La6TcBr10 (space group P-1) | r²SCAN+rVV10 | hole effective mass at 9° from the c axis: 15 m₀ | effective mass of holes in a direction inclined at 15° to [11̄0]: 40 m₀
CaIr₄La₅ (space group C2/m, No. 12), 193Ir Mössbauer spectrum | r²SCAN | average isomer shift relative to Ir metal: 2.69 mm/s
Am₂AtO₂ (space group C2/m, No. 12) | r²SCAN | atomic volume: 23.4 A^3/atom
Ga₃Ge₂Mg₃Ni (space group P6̄2m, No. 189) | r²SCAN | imaginary part of the interband dielectric function at 0.5 eV: 10 | imaginary part of the interband dielectric function at 0.75 eV: 24 | imaginary part of the interband dielectric function at 1 eV: 25 | imaginary part of the interband dielectric function at 1.25 eV: 33 | imaginary part of the interband dielectric function at 1.5 eV: 33 | imaginary part of the interband dielectric function at 2 eV: 39
LaInAl (space group Immm) | r²SCAN | 5p orbital population per In atom (occupied states): 2.3 | centroid of the occupied In 5p PDOS (EF = 0): -2.00 eV | 3p orbital population per Al atom (occupied states): 2.2 | centroid of the occupied Al 3p PDOS (EF = 0): -2.07 eV
H₈N₃O₂P (space group P2₁/c, No. 14) | r²SCAN+rVV10 shifted to the HSE06 gap | lowest photon energy with direct absorption coefficient α_dir ≥ 1 μm⁻¹: 7.20 eV | computed optical absorption onset relative to Eg: 0.85 eV | lowest photon energy with direct absorption coefficient α_dir ≥ 10 μm⁻¹: 8.17 eV | absorption coefficient at 589 nm from direct transitions: 0.00 per μm | ideal solar cell efficiency for a 0.5 μm thick absorber with direct absorption only: 0.0 %
As₂CaRb₂Sr (space group P4̄m2, No. 115) | r²SCAN+rVV10 | shortest Ca–As bond length: 3.03 Å | shortest Sr–As bond length: 3.03 Å | shortest Rb–As bond length: 3.43 Å
Ca₂Ge₂Sb (space group P4/mbm, No. 127) | r²SCAN+rVV10 | atomic volume: 24.6 A^3/atom
Cu₂Pt₂Ti (space group C2/m, No. 12) | r²SCAN | unscreened Drude plasma frequency ħω_p: 4.63 eV | lowest of the three principal unscreened plasma energies: 3.88 eV | position of the lowest plasmon resonance: 21.96 eV | opaque-surface solar absorptance α_sol: 42 % | visible light transmittance of a 10 nm film: 16 % | hyperbolic bandwidth: 0.00 eV
CaCuZn6 (space group P4/mmm) | r²SCAN | mean net atomic charge of Ca from Bader analysis: 1.40 e | mean net atomic charge of Cu from Bader analysis: -0.41 e | mean net atomic charge of Zn from Bader analysis: -0.16 e
Y2Fe4RhB4 (space group Fmmm) | r²SCAN + spin-orbit coupling | local orbital moment on Y for spin quantisation along the c axis: -0.001 μB | local orbital moment on Rh for spin quantisation along the c axis: 0.011 μB | m_orb(Y) for M ∥ b: -0.003 μB | m_orb(Rh) for M ∥ b: 0.008 μB
BrCl₅RuTl₂ (space group Fmm2, No. 42) | r²SCAN+rVV10 | electron mass parallel to the a-axis: 4.5 m₀ | electron effective mass me* along the c direction: 4.8 m₀ | conduction-band effective mass along b: 7.8 m₀